Calculated properties

LDA predicts that a (110) slab of V2CB (parent-cubic {100} orientation, thickness of about 8 Å, with replacement of the outermost vanadium by niobium) has a WF of 4.4 eV.

r²SCAN predicts that the (010) surface of FeB-type YNi (Pnma) (8.1 Å film) has a WF of 3.4 eV.

GGA-PBE predicts that a (110)-oriented surface of B2 MgLa (16.8 Å thick layer) has a WF of 3.2 eV.

PBE+D3(BJ) gives a 2D sheet of TiPtSe3Te (#8) (2-layer slab) (remark: doubtful) a WF of 4.5 eV.